Crystal	System	Functional	Remark	Migration activation energy Ea,m parallel to [-101] [eV]	Migration activation energy Ea,m parallel to [1-21] [eV]	Lowest-direction migration energy relative to bulk [eV]	Migration barrier in the easiest direction minus the bulk's, plus the segregation energy [eV]
diffusion of the interstitial C along the coincidence interface of Si-terminated NiSi2(111) with Si-terminated 3C-SiC(111)	9:13 coincidence cell, rotation angle 13.9°, SiC strained by 2.9% and 2.9%	RPBE	the same calculation in r2SCAN missed its lab check; an idealized interface; some host atoms leave their sites in the lowest form	1.53	1.53	1.07	-0.60